DFT results

When GaIn5As6 in Pm, monoclinic is calculated with PBE, the lattice constant a is 7.489 Å, the b is 4.316 Å and the unit-cell edge length c is 10.57 Å.